Computed values

| formula | symmetry | case | functional | remark | result |
|---|---|---|---|---|---|
| triclinic ScGaAl<sub>2</sub>N<sub>4</sub> | No. 1 | - | r2SCAN+rVV10 | doubtful: it includes the strain energy of another functional's geometry | energy relative to the Pm ordering with 46% unlike pairs -1.864 meV per atom |
| triclinic Co<sub>2</sub>Cu<sub>2</sub>In<sub>2</sub>BiSb | No. 1 | P1 atomic arrangement with 67% mixed pairs | r2SCAN | - | calculated density 9.726 g/cm³; mean nearest-neighbour (NN) spacing 2.578 Å; unit cell dimension a 6.576 Å; lattice parameter b 6.630 Å; length of lattice vector c 9.477 Å |
| tetragonal SrLi<sub>2</sub>O<sub>2</sub> | No. 141 | - | HSE06 | - | theoretical band gap 4.7 eV |
| CdI2-type titanium ditelluride | - | +0.5% uniaxial strain parallel to [11-20] | vdW-DF2 | - | average DOS within approximately ±0.2 eV of the Fermi level 0.566 states/eV per atom; average band velocity magnitude at E<sub>F</sub> 2.445 10⁵ m/s; energy relative to the unstrained structure 0.114 meV per atom; applied uniaxial stress (σ > 0 for tension) 0.216 GPa |